Simulation summary

At the DFT (r2SCAN) level, intermetallic La3Ni2In3 in C2/m shows a formation energy from the elements of -0.55 eV/atom.
At the r2SCAN+rVV10 level, Zr6BI12 in R-3 shows an elastic shear modulus of 17.6 GPa, a modulus of elasticity of 41.7 GPa, a Poisson's ratio of 0.18, a volumetric mass density of 5.58 g cm⁻³, a bulk modulus B of 21.6 GPa and a universal elastic anisotropy (AU) of 0.13.
At the DFT (r2SCAN) level, calcium nickel arsenide (CaNiAs) in I4_1md shows an optical absorption per unit volume of a small spherical particle in water between 400 and 700 nm of 32 μm²/μm³ and an optical absorption per unit volume of a small spherical particle in water between 700 and 1350 nm of 7.9 μm²/μm³.
At the DFT (r2SCAN) level, YNi2Al3 in P6/mmm shows a V/N of 15.7 A^3/atom.